Simulation summary

[transition-state theory on optB88-vdW//r²SCAN+rVV10] amorphous TiO2 with 4.1 OH per nm², HfCl4 adsorbed on a full inhibitor layer of (dimethylamino)trimethylsilane (bound by SiMe3(NMe2) + H* → SiC3H9* + C2H7N; 3.4 per nm²), 1.46 nm² cell (remark: not checked against measurements; it binds more strongly between the inhibitors; one patch of a glass that a learned potential made; rates may be too high at low temperature; with estimated vibrations): log10 of the rate constant of molecular desorption in s⁻¹ (150 °C) = 10.6, log10 of the rate constant of molecular desorption in s⁻¹ (250 °C) = 11.8, log10 of the rate constant of molecular desorption in s⁻¹ (350 °C) = 12.5
[ωB97M-V without VV10//ωB97X-D3(BJ)] gaseous PdCp, name: (cyclopentadienyl)palladium (remark: not checked against measurements; a structure keeps a stray imaginary mode): mean static electronic polarizability = 12.6 Å³
[r²SCAN+rVV10] clean Cu(111), reaction [C5H7O2]* + Hf(MeCp)2Me(OMe) → Me* + [C5H7O2]Hf(MeCp)2(OMe)* (Hf(MeCp)2Me(OMe) = methoxo(methyl)bis(methylcyclopentadienyl)hafnium) at a full inhibitor layer of acetylacetone (enol) (bound by Hacac → C5H7O2* + ½ H2; 2.7 per nm²), A = 1.48 nm² per cell (remark: not checked against measurements; from a constrained structure, not a true saddle; the true top may be higher): transition-state energy (relative to the separated reactants) = 0.34 eV, activation barrier (from the adsorbed state) = 1.02 eV
[r2SCAN meta-GGA] amorphous indium gallium zinc oxide with an atomic ratio of In:Ga:Zn = 4:2:3, O atom (bonded to 2 In and 1 Zn; 3.88 Å from the defect) at an O vacancy holding one H (charge -1; as H on metal; the missing O was bonded to 1 In, 1 Ga and 2 Zn; nearest metals Ga at 1.7 Å, Zn at 2.1 Å, In at 2.5 Å, Zn at 2.9 Å and Zn at 3.5 Å) (remark: not checked against measurements; a learned potential made the glass; it may ionize in a larger cell; metals trap two of the electrons, and in HSE06 such forms are almost never as stable as charge +1; without the cell's charged background, about 0.2 eV higher per unit of positive charge; with the core hole its sign may differ): initial-state O 1s binding-energy shift (relative to its element's mean in the defect-free film) = -0.30 eV, initial-state O 1s binding-energy shift (relative to the same atom without the defect) = -0.01 eV
[HISS] peroxo species hosting self-trapped holes (charge state +2) in amorphous In-Ga-Zn-O (cation composition 2:1:3), on atoms within a few Å of an O site at the top of the valence band, originally bonded to Ga at 1.98 Å, Zn at 2.02 Å, In at 2.22 Å, In at 2.30 Å (remark: a learned potential made the glass; not checked against measurements, and a related check on crystals missed; one site in one model): transition level below conduction band (+2/0) = 2.20 eV, transition level above valence band (+2/0) = 0.96 eV
[r²SCAN with half a core hole] amorphous In-Ga-Zn oxide (In:Ga:Zn = 1:1:2), O atom (neighbours Ga at 1.86 Å (which has 4 O), Zn at 1.97 Å (4 O), In at 2.04 Å (5 O); 3.13 Å from the defect) at an O vacancy (charge 0; the missing O was bonded to 1 In and 2 Ga; nearest metals Ga at 1.5 Å, Ga at 1.6 Å, In at 2.3 Å, Zn at 3.1 Å and Ga at 3.4 Å), 1 eV broadening, energy scale calibrated to ZnO's measured peak (remark: such values missed their lab check; a learned potential made the glass): onset of the O K-edge absorption (where the cross-section reaches 0.25 Mb) = 531.34 eV, centroid of the O K-edge absorption (over 528 to 548 eV) = 538.72 eV, peak energy of the O K-edge absorption (1st of 2 peaks) = 536.1 eV, peak energy of the O K-edge absorption (2nd of 2 peaks) = 542.1 eV
[ωB97M-V//ωB97X-D3(BJ)] the gas-phase dissociation Nb(NH2)2⁺ → Nb(NH2) + NH2⁺ (remark: not checked against measurements): dissociation energy at 0 K = 8.79 eV
[DFT (PBEsol)] Al adatom on Al/Mo-terminated A15 Mo3Al(100), without reconstruction, thermodynamically most stable termination (remark: not checked against measurements; this ideal face wouldn't be stable in equilibrium): effective formation energy (against the bulk, stoichiometric crystal at 300 °C) = -0.38 eV
[r2SCAN meta-GGA] amorphous oxide of In and Zn in the atomic ratio 1:5, O atom (bonded to 1 In and 3 Zn; 3.22 Å from the defect) at an O vacancy holding one H (charge -1; as H on metal; the missing O was bonded to 3 In; nearest metals In at 2.1 Å, In at 2.1 Å, In at 2.3 Å, In at 3.5 Å and Zn at 3.5 Å) (remark: such values missed their lab check; a learned potential made the glass; it may ionize in a larger cell; metals trap two of the electrons, and in HSE06 such forms are almost never as stable as charge +1): quadrupole coupling C_Q of ¹⁷O = 2.70 MHz, field-gradient asymmetry η = 0.57
[r²SCAN+rVV10] clean TiN(100), reaction Mo(C6H6)2 → C12H11Mo* + H* (by C-H scission, on the surface's metal atoms) at a full inhibitor layer of butanethiol (bound by BuSH → C4H9S* + ½ H2; 5.6 per nm²), A = 1.78 nm² per cell (remark: not checked against measurements; from a constrained structure, not a true saddle; its electronic state is in doubt; the inhibitors move aside, over an unknown barrier; the reference layer relaxed to a lower form): activation barrier (from the adsorbed state) = 7.00 eV
[PBEsol + Boltzmann transport with a constant mean free path] yttrium nickel boride (YNi2B2) (C2/c, no. 15), r2SCAN-relaxed structure, b < c < a (remark: the same calculation in r2SCAN missed its lab check; so anisotropic that a polycrystal's value can lie far from the mean): ordinary weak-field Hall coefficient at 295 K (negative if electron-like) (averaged over directions) = 0.503 ×10⁻¹⁰ m³/C
[RPBE on rescaled r²SCAN geometries] TiAl3 (I4/mmm), F trapped at a vacancy of Al, the lowest of the inequivalent Al sites, F next to 2 Ti and 2 Al, including the vacancy's formation, F taken from HF with release of H2, removed Al referred to the pure element (remark: not checked against measurements): solution energy (without zero-point energy) = 2.29 eV, solution energy (with zero-point energy from r2SCAN) = 2.22 eV
[rev-vdW-DF2] the reaction Al(CH2CHCH2)Cl2* → Al(CH2CHCH2)Cl* + Cl* on Al/Co-terminated CoAl(110) (remark: this method puts whole depositions too far uphill): reaction energy (each species adsorbed separately) = -0.19 eV
[r2SCAN meta-GGA] amorphous InGaZnO4 (cooled at 270 K/ps), O atom (bonded to 3 In and 1 Ga; 2.62 Å from the defect) at an O vacancy holding one H (charge +1; as H on metal; the missing O was bonded to 2 In and 2 Zn; nearest metals In at 1.9 Å, In at 2.4 Å, Zn at 2.8 Å, Zn at 2.8 Å and Zn at 3.0 Å) (remark: such values missed their lab check; a learned potential made the glass; the sign means little, as η is near 1): quadrupole coupling C_Q of ¹⁷O = -2.53 MHz, field-gradient asymmetry η = 0.90
[PBE0-D3(BJ)//ωB97X-D3(BJ)] the gas-phase dissociation SiCl2(OiPr) → SiCl(OiPr) + Cl (remark: not checked against measurements): bond dissociation energy at 0 K = 2.86 eV
[PBEsol ΔSCF on r²SCAN+rVV10 geometries] clean Mo(110), surface Mo atom (bonded to 10 Mo, and to Al of the adsorbate; level with the adsorbate-free surface's top heavy atom; one of 2 alike) beside the adsorbed product of the step AlMe2* → AlMe* + Me* (earlier: AlMe3 monomer dissociates at its bond to Me), adsorption density 0.89 nm⁻² (remark: its lab check passed, but had no case like this; the product may have lower forms): core-level Mo 3d5/2 binding energy (from the Fermi level, calibrated to one measured line) = 227.53 eV, core-level Mo 3d5/2 binding-energy shift (relative to the substrate's own line) = -0.37 eV
[HSE06 on r²SCAN geometries] amorphous In-Ga oxide (In:Ga = 2:1), O atom (bonded to 1 In and 2 Ga at 1.83 to 2.12 Å), defect-free, quenched sample 2 (remark: such values missed their lab check; a learned potential made the glass): quadrupole coupling C_Q of ¹⁷O = 6.02 MHz
[HSE06 ΔSCF on r²SCAN geometries] amorphous In2O3, In atom (neighbours O at 2.07, 2.07, 2.07, 2.16 and 2.19 Å; nearest metal In at 3.15 Å), defect-free, quenched sample 2 (remark: not checked against measurements; a learned potential made the glass): core-level In 3d binding-energy shift (relative to its element's mean in the defect-free film) = -0.30 eV
[HSE06 on r²SCAN geometries] amorphous In-Ga-Zn oxide (In:Ga:Zn = 2:2:1), O atom (bonded to 1 Ga and 2 Zn; to 1 Ga and 3 Zn without the defect; 1.49 Å from the defect) at interstitial H (charge +1; as a hydroxyl; nearest metals Ga at 2.3 Å, Ga at 2.3 Å, Zn at 2.4 Å, Zn at 2.5 Å and In at 2.6 Å) (remark: such values missed their lab check; a learned potential made the glass; includes a lasting rearrangement of the glass; the sign means little, as η is near 1): quadrupole coupling C_Q of ¹⁷O = -3.54 MHz
[r²SCAN-D4//ωB97X-D3(BJ)] the gas-phase dissociative ionization e⁻ + AlMe(NEtMe) → AlMe + NEtMe⁺ (rearranged) + 2 e⁻ (remark: not checked against measurements): thermochemical threshold energy at 0 K = 7.83 eV
[r²SCAN-D4//ωB97X-D3(BJ)] ion-pair production in the gas phase (e + SiCl2I2 → SiCl2I⁺ + I⁻ + e) (remark: not checked against measurements): thermochemical threshold energy at 0 K = 7.56 eV
[PBE0-D3(BJ)//ωB97X-D3(BJ)] gas-phase dissociative electron attachment e⁻ + MoCp(CO)(NO) → Mo(CO)(NO) + Cp⁻ (remark: not checked against measurements; the double hybrid and the other functionals disagree; a ground state's spin is unsure): thermochemical threshold energy at 0 K = 2.68 eV
[r²SCAN on HSE06 geometries] Si2N2O (Cmc2_1, no. 36), H_i–F_O center, charge -1, spin 1/2, about Cs symmetry, nucleus: Si with 1 O at 1.64 Å and 3 N at 1.72 to 1.73 Å, 3.07 Å from the atom with the most spin, mean of 2 alike (remark: this charge is never the stable one): net spin on the atom (in its Voronoi cell) = 0.009 electrons
[binary-encounter-Bethe (BEB) theory on Hartree-Fock orbitals with an ωB97M-V threshold] gaseous SiF2(NiPr2), name: (diisopropylamido)difluorosilicon (remark: not checked against measurements): electron-impact ionization rate coefficient (Maxwellian electrons, kT = 2 eV) = 4e-16 m³/s, electron-impact ionization rate coefficient (Maxwellian electrons, kT = 3 eV) = 3e-15 m³/s, electron-impact ionization rate coefficient (Maxwellian electrons, kT = 5 eV) = 2.1e-14 m³/s, electron-impact ionization rate coefficient (Maxwellian electrons, kT = 10 eV) = 1.2e-13 m³/s
[ωB97M-V without VV10//ωB97X-D3(BJ)] gaseous PFBr, name: bromofluorophosphorus (remark: not checked against measurements): mean static electronic polarizability = 7.24 Å³
[rev-vdW-DF2] amorphous SiO2 surface with 4.1 OH groups per nm², band of the O-H stretch of hydrogen-bonded OH bonded to Si (the 2nd highest in wavenumber of 3 such; one mode per cell) at the reacting site after the step O-H* + Hf(NEtMe)4 → O-Hf(NEtMe)3* + HNEtMe, in-plane cell area of 1.5 nm² (remark: not checked against measurements; one small patch, and a learned potential made the glass; the product may have lower forms): infrared intensity (per cell, field normal to the surface) = 0.0 km/mol
[ωB97X-D3(BJ)] reactant complex (RC) for the ligand-exchange reaction RuF5 + Si2H6 → RuHF4 + SiH3SiH2F in the gas phase, spin multiplicity 4: Ru-F distance (bond that the reaction breaks) = 1.85 Å, Ru-F Mayer bond order (bond that the reaction breaks) = 0.81, Si-H distance (bond that the reaction breaks) = 1.56 Å, Si-H Mayer bond order (bond that the reaction breaks) = 0.55, Ru-H distance (bond that the reaction forms) = 1.81 Å, Ru-H Mayer bond order (bond that the reaction forms) = 0.38
[r²SCAN+rVV10//rev-vdW-DF2] reaction 21 NiSi(s) + NiCp2(g) → 11 Ni2Si(s) + 10 SiC(s) + 5 H2(g) (remark: this method missed its lab check, putting depositions too far uphill): electronic reaction energy = -6.18 eV, reaction free energy with each gas at 1 bar (200 °C) = -8.87 eV, reaction free energy with each gas at 1 bar (300 °C) = -9.23 eV, reaction free energy with each gas at 1 bar (400 °C) = -9.57 eV
[r²SCAN+rVV10] vacuum-separated HfO2 (011) slab containing 8 cation planes and constructed from the non-centrosymmetric orthorhombic structure (space group Pca2_1), polar axis [001], HCl-covered surfaces (3 HCl/37 Å² each) (remark: not checked against measurements; it may have no barrier to the lower form; sensitive to the arrangement of H; only metastable): vacuum level at the polarization's positive face minus that at its negative face = -0.58 eV
[binary-encounter-Bethe (BEB) theory on Hartree-Fock orbitals with an ωB97M-V threshold] gaseous GaEtCl, name: chloro(ethyl)gallium (remark: not checked against measurements): peak total electron-impact ionization cross section = 11.9 Å², electron energy at the peak of the ionization cross section = 71 eV
[r2SCAN meta-GGA] N-for-O substitution in amorphous Ga-Zn oxide with 1 Ga to every 2 Zn, O site, originally CN = 4 with r(O–Zn) = 1.96, 1.97, 1.99, 2.00 Å (remark: a learned potential made the glass; not checked against measurements, and a related check on crystals missed; one site in one model): reaction energy of filling the O vacancy (negative if favourable) (from ½N2, charge 0 when empty and -1 when filled, Fermi level at the conduction band minimum) = 0.21 eV, reaction energy of filling the O vacancy (negative if favourable) (from ½N2, charge +2 when empty and -1 when filled, Fermi level at the conduction band minimum) = -0.16 eV
[r²SCAN+rVV10] a free-standing (100) film of 8 cation layers cut from tetragonal (P42/nmc) ZrO2, indexed on a 3.6 × 3.6 × 5.2 Å cell, with 1 H2O taken up on each face per 37 Å² cell (remark: not checked against measurements; it may have no barrier to the lower form; only metastable): mean bond length of O bound to 3 cations (at the surface) = 2.11 Å, mean Bader charge of O bound to 3 cations (at the surface) = -1.31 e, mean bond length of OH bound to 1 cation (at the surface) = 2.03 Å, mean Bader charge of OH bound to 1 cation (at the surface) = -0.68 e, mean bond length of OH bound to 2 cations (at the surface) = 2.20 Å, mean Bader charge of OH bound to 2 cations (at the surface) = -0.70 e